Simulation summary

At the r2SCAN with HSE06's shift level, amorphous indium gallium tin oxide (In0.58Ga0.3Sn0.12O1.56) (remark: a learned potential made the glass) shows a refractive index at 633 nm of 2.064.
According to r2SCAN+D3, a-Ga–Ge–As–Te–Se (6 at.% Ga, 10 at.% Ge, 6 at.% As, 8.6 at.% Te and 69.4 at.% Se) (remark: a learned potential made the glass) has an energy of formation of -0.111 eV atom⁻¹.
At the r2SCAN meta-GGA level, Fe–Ni–Zr metallic glass (54 at.% Fe, 35 at.% Ni and 11 at.% Zr) (remark: a learned potential made the glass) shows a density of 7.961 g/cm3, a mean coordination number of 12.5, a mean bond length ⟨d⟩ of 2.620 Å and a formation energy E_f of -0.00974 eV atom⁻¹.
At the r2SCAN with HSE06's shift level, a-Ge–Sb–S (27 at.% Ge, 40 at.% Sb and 33 at.% S) (remark: a learned potential made the glass; this method failed a lab check: Tauc gap, between like materials) shows a calculated optical band gap (Tauc) of 0.396 eV.
According to r2SCAN meta-GGA, a-Ta0.56Hf0.44Ox (remark: a learned potential made the glass) has a static dielectric constant of 17.9.
At the HSE06 hybrid DFT level, a-Ge–Si–As–Se (14 at.% Ge, 10 at.% Si, 11 at.% As and 65 at.% Se) (remark: a learned potential made the glass) shows a calculated band gap excluding tail states of 2.49 eV.
At the r2SCAN with HSE06's shift level, a-In–Ge–Se (11 at.% In, 26 at.% Ge and 63 at.% Se) (remark: a learned potential made the glass) shows a refractive index at 1550 nm of 2.657.
At the r2SCAN with HSE06's shift level, a-As–Te–Se–S (41 at.% As, 26 at.% Te, 20 at.% Se and 13 at.% S) (remark: a learned potential made the glass) shows a refractive index at 1550 nm of 3.486.
At the r2SCAN+rVV10 level, amorphous silicon zirconium barium oxynitride (Si0.66Zr0.22Ba0.12O0.481N0.933) (remark: a learned potential made the glass) shows a density of 3.940 g/cm3, an E-modulus of 135 GPa, a mean cation coordination number of 4.82, a mean bond length ⟨d⟩ of 2.073 Å and a formation energy E_f of -1.88 eV atom⁻¹.
According to r2SCAN meta-GGA, amorphous Si42Al31B16Mg11 oxide (remark: a learned potential made the glass) has a static dielectric constant of 6.47.
At the r2SCAN meta-GGA level, amorphous indium tin gallium oxide (In0.49Sn0.4Ga0.11O1.7) (remark: a learned potential made the glass) shows a static dielectric constant of 15.6.
At the r2SCAN meta-GGA level, Fe–Ni–B metallic glass (64 at.% Fe, 10 at.% Ni and 26 at.% B) (remark: a learned potential made the glass) shows a density of 7.359 g/cm3, a mean coordination number of 12.1, a mean bond length ⟨d⟩ of 2.429 Å and a formation energy E_f of -0.0183 eV atom⁻¹.
According to r2SCAN with HSE06's shift, a-Ge–Te–Se (28 at.% Ge, 29 at.% Te and 43 at.% Se) (remark: a learned potential made the glass; this method failed a lab check: Tauc gap, between like materials) has a calculated optical band gap (Tauc) of 1.11 eV.
According to r2SCAN meta-GGA, a-Ga–Ge–Te (15 at.% Ga, 46 at.% Ge and 39 at.% Te) (remark: a learned potential made the glass) has a static dielectric constant of 20.7.
At the r2SCAN meta-GGA level, a-Hf0.31Al0.3Ti0.21Y0.18Ox (remark: a learned potential made the glass) shows a static dielectric constant of 18.0.
According to r2SCAN with HSE06's shift, amorphous Ti66Hf14Ta14Zr6 oxide (remark: a learned potential made the glass) has a calculated optical band gap (Tauc) of 4.12 eV and a refractive index at 633 nm of 2.328.
At the r2SCAN with HSE06's shift level, a-Ge–Te–Se (22 at.% Ge, 64 at.% Te and 14 at.% Se) (remark: a learned potential made the glass; this method failed a lab check: Tauc gap, between like materials) shows a calculated optical band gap (Tauc) of 0.684 eV.
At the r2SCAN with HSE06's shift level, a-As–Sb–Se (34 at.% As, 27 at.% Sb and 39 at.% Se) (remark: a learned potential made the glass; this method failed a lab check: Tauc gap, between like materials) shows a calculated optical band gap (Tauc) of 0.937 eV.
According to r2SCAN+rVV10, a-Hf0.53Si0.27Mg0.2Ox (remark: a learned potential made the glass) has a density of 6.587 g/cm3, an E-modulus of 122 GPa, a mean cation coordination number of 5.44, a mean bond length ⟨d⟩ of 1.998 Å and a formation energy E_f of -3.39 eV atom⁻¹.
At the r2SCAN with HSE06's shift level, amorphous hafnium zirconium aluminum oxynitride (Hf0.66Zr0.24Al0.1O1.517N0.289) (remark: a learned potential made the glass) shows a calculated optical band gap (Tauc) of 4.19 eV and a refractive index at 633 nm of 2.218.
According to r2SCAN meta-GGA, amorphous tin indium gallium oxide (Sn0.5In0.36Ga0.14O1.75) (remark: a learned potential made the glass) has a static dielectric constant of 15.4.
At the r2SCAN with HSE06's shift level, amorphous Si67Al33 oxynitride with 65% N (remark: a learned potential made the glass) shows a calculated optical band gap (Tauc) of 4.91 eV and a refractive index at 633 nm of 1.906.
At the r2SCAN+rVV10 level, a-Zn0.65Sn0.24Al0.11Ox (remark: a learned potential made the glass) shows a density of 5.596 g/cm3, an E-modulus of 107 GPa, a mean cation coordination number of 4.62, a mean bond length ⟨d⟩ of 1.992 Å and a formation energy E_f of -1.80 eV atom⁻¹.
According to r2SCAN with HSE06's shift, amorphous aluminum hafnium silicon oxynitride (Al0.38Hf0.33Si0.29O1.678N0.088) (remark: a learned potential made the glass) has a calculated optical band gap (Tauc) of 5.56 eV and a refractive index at 633 nm of 1.799.